DFT results

Task: estimate the MACE-MPA-0 (machine-learned potential) result for delafossite CoPdO2 (R-3m).
Answer: lowest optical phonon at the zone centre (negative if imaginary) 91.75 cm⁻¹

Task: estimate the r2SCAN meta-GGA result for LaTi2Zn (P4/mmm).
Answer: mean Fermi velocity 2.789 10⁵ m/s, Drude plasma energy (mean over directions) 3.316 eV, Drude plasma energy (in the basal plane) 3.643 eV, resistivity times mean free path, ρλ (mean over directions) 16.96 10⁻¹⁶ Ω m², resistivity times mean free path, ρλ (in the basal plane) 14.31 10⁻¹⁶ Ω m² and resistivity times mean free path, ρλ (along c) 26.93 10⁻¹⁶ Ω m²

Q: What does r2SCAN+rVV10 give for Au5W (Cmmm)?
A: The volume is 17.0 Å³ per atom.

Q: What does HSE06 hybrid DFT give for Ir2CaSiGe (I4mm)?
A: The density of states within about 0.2 eV of the Fermi level is 0.210 states/eV per atom, the shear modulus (Hill average) is 92.53 GPa, the Young's modulus (Hill average) is 228.1 GPa, the elastic constant C11 is 291.4 GPa, the elastic constant C12 is 103.5 GPa and the elastic constant C13 is 74.82 GPa.

Task: estimate the r2SCAN+SOC result for ZnAgAu2Ti2Mg2 (P-4m2).
Answer: density of states within about 0.2 eV of the Fermi level 0.370 states/eV per atom

Task: estimate the PBEsol+SOC result for Zn2AgHf (Fm-3m).
Answer: energy of formation -0.10 eV per atom

Q: What does r2SCAN meta-GGA give for AlInCu2Te4 (I-4)?
A: The energy of formation is -0.39 eV per atom.

Task: estimate the HISS result for Al4Ga3ZnSr2 (P-4m2).
Answer: density of states within about 0.2 eV of the Fermi level 0.135 states/eV per atom

Task: estimate the DFT (PBEsol) result for IrTa (I4_1/amd).
Answer: resistivity times mean free path, ρλ (mean over directions) 10.53 10⁻¹⁶ Ω m², resistivity times mean free path, ρλ (in the basal plane) 10.32 10⁻¹⁶ Ω m², resistivity times mean free path, ρλ (along c) 10.98 10⁻¹⁶ Ω m², Poisson's ratio (Hill average) 0.349, longitudinal speed of sound in a polycrystal 4.667 km/s and transverse speed of sound in a polycrystal 2.247 km/s

Task: estimate the DFT (PBEsol) result for In3CsBr4 (Cmmm) (remark: without LO-TO splitting).
Answer: top optical phonon 101 cm⁻¹

Q: What does DFT (PBEsol) give for In3AlGa2P5Bi (Cm)?
A: The bulk modulus is 66 GPa.

Task: estimate the DFT (PBEsol) result for InTlThF6 (P-6).
Answer: mean electronic relative permittivity 3.542 and long-wavelength refractive index (mean over directions) 1.882

Q: What does DFT (PBEsol) give for GaB2Sb3 (Imm2)?
A: The density is 6.053 g/cm³, the mean distance to the nearest neighbour is 2.325 Å, the lattice constant a is 3.862 Å, the lattice constant b is 11.67 Å, the lattice constant c is 5.556 Å and the mean distance from the Sb site to its first shell of neighbours is 2.297 Å.

Task: estimate the HSE06 hybrid DFT result for Ag2CuAl (Imm2) (on the lattice of Ag2CuIn).
Answer: density of states within about 0.2 eV of the Fermi level 0.272 states/eV per atom and mean Fermi velocity 13.00 10⁵ m/s

Q: What does PET-MAD-S 1.6 (machine-learned potential) give for CaRb2Cl4 (I4/mmm)?
A: The elastic constant C44 is 6.91 GPa, the Poisson's ratio (Hill average) is 0.284, the longitudinal speed of sound in a polycrystal is 3.679 km/s, the transverse speed of sound in a polycrystal is 2.021 km/s and the elastic Debye temperature is 208.1 K.

Q: What does DFT-LDA give for CuAu-ordered Ga0.5Al0.5As (P-4m2)?
A: The volume is 22.5 Å³ per atom.